Calculated properties

trinickel silicide (Ni3Si) in Pm-3m, same cell size and shape as Ni3Ge | PBE | computed band gap Eg 0.00 eV [experiment: unstrained Ni3Si (Pm-3m): band gap = 0 eV (metallic, no gap)]